DFT results

Calculations on a random alloy of Ba0.1Ca0.9MoO4 (I41/a) with HSE06 yield a band gap from the valence band maximum to the conduction band edge near k = (0.38, 0.36, 1) of 5.23 eV. Calculations on silicon incorporated on the aluminum sublattice in Ca₃AlP₃ (Pnma, orthorhombic) with HSE06 (remark: further charges may be stable) yield a (0/1+) level relative to the valence band maximum of 1.53 eV and a (0/1+) level's depth below the conduction band minimum of 0.03 eV. Calculations on Al on Ti's site in SrMg3TiN4 (I41/a) with r2SCAN with HSE06 band edges (remark: further charges may be stable) yield a ZPL of the conduction-band-to-defect transition (initial charge state 0) of 2.94 eV, a Franck-Condon shift dFC for capture of an electron by a center of charge 0 of 0.46 eV, an average phonon energy ⟨ħω⟩ for electron trapping at a defect of charge 0 of 62 meV, a lower bound on the electron–phonon coupling strength (Huang–Rhys S) for electron capture at defect charge 0 of 7.4, a classical electron capture barrier ΔEb (initial charge 0) of 3.32 eV and a PL peak position for radiative electron capture by the 0 charge state of 2.48 eV. Calculations on a dilute Zr solute in Sr2CuMnO3S (P4/nmm) with r²SCAN (remark: it replaces Mn; with a chemical potential of -2.03 eV for the replaced atom) yield a solution energy relative to the elemental solute of -6.07 eV. Calculations on chlorine incorporated on the oxygen sublattice in Mg₂CdO₃ (P3̄m1, trigonal) (2d site at (1/3, 2/3, 0.81), at the chemical potential limit minimizing the defect formation energy) with r2SCAN with HSE06 band edges (remark: further charges may be stable) yield a defect formation energy at mid-gap of 1.94 eV. Calculations on Al on Sn's site in rutile SnO2 (P42/mnm) with r2SCAN with HSE06 band edges (remark: further charges may be stable) yield an unpaired electron number in the q = +1 state of 0.00, an unpaired electron number in the q = 0 state of 1 and an unpaired electron number in the q = -1 state of 0.00. Calculations on a (001) slab of SrNi₂Si (Pmmn, orthorhombic) (Sr termination above Ni₂Si) with r²SCAN yield a workfunction of 2.05 eV. With r2SCAN+rVV10 with HSE06 band edges, we obtain for a hydrogen interstitial defect in K₂Te₃ (Pnma, orthorhombic) a (1-/1+) level relative to the valence band maximum of 0.68 eV and a (1-/1+) level's depth below the conduction band minimum of 0.59 eV. Calculations on a (112̄4) slab of Sr₂CuAgAs₂ (P6̄m2, hexagonal) (Sr₂CuAgAs₂ termination above Sr₂CuAgAs₂, from the bulk band edges) with r²SCAN yield a CBM depth below vacuum of 2.84 eV. With r2SCAN with HSE06 band edges, we obtain for platinum incorporated on the germanium sublattice in zinc-blende Ge₀.₅Si₀.₅ (at the allowed chemical potentials that minimize its formation energy) a defect formation energy at mid-gap of 1.29 eV. With r²SCAN, we obtain for pseudowollastonite-type SrGeO₃ (C2/c, monoclinic) a Ge–O nearest-neighbor distance of 1.71 angstrom and a Sr–O nearest-neighbor distance of 2.45 angstrom. With HSE06, we obtain for nitrogen incorporated on the oxygen sublattice in brownmillerite Sr₂In₂O₅ (4b (0.25, 0.62, 0.39)) a (1-/0) level relative to the valence band maximum of 0.91 eV and a (1-/0) level's depth below the conduction band minimum of 1.40 eV.